Simulation summary

Compound; Symmetry; Functional; Formation energy from the elements [eV per atom]; measured
LuAuH; P-6m2; r2SCAN; -0.57; -
orthorhombic BaH8Mg2Rh; Pmmm, orthorhombic; r2SCAN+rVV10; -0.43; -
rhombohedral LuTe2Tl; R-3m, rhombohedral; r2SCAN+rVV10; -0.88; -
rhombohedral GeI3Li; R-3, rhombohedral; optB86b-vdW; -0.67; -
CsCl-type ammonium chloride; P-43m, cubic; r2SCAN; -0.66; NH4Cl (solid, Pm-3m): formation enthalpy -314 kJ/mol (298 K)
monoclinic NO7SbTe; C2, monoclinic; r2SCAN+D4; -0.87; -
tetragonal CaCdF8NaY; I-4m2, tetragonal; r2SCAN; -3.68; -
hexagonal As2CuDy2; P63/mmc, hexagonal; r2SCAN; -1.36; -
tetragonal Au2BaMg2; I4/mmm, tetragonal; r2SCAN; -0.65; -
orthorhombic I5La6Si4; Amm2, orthorhombic; r2SCAN+rVV10; -1.25; -
orthorhombic HfMoZn; Imma, orthorhombic; r2SCAN; -0.14; -
BaCN2; R-3m; r2SCAN+rVV10; -0.95; BaCN2 (phase not stated): formation enthalpy -63.6 kcal/mol (298 K)
rhombohedral Au2CsTl; R-3m, rhombohedral; r2SCAN+rVV10; -0.13; -
monoclinic Br2K4O; C2/m, monoclinic; r2SCAN; -1.61; -
Bi2SnSe4; P3m1; r2SCAN+rVV10; -0.41; -
triclinic MoO4Sc; P-1, triclinic; r2SCAN+rVV10; -2.86; -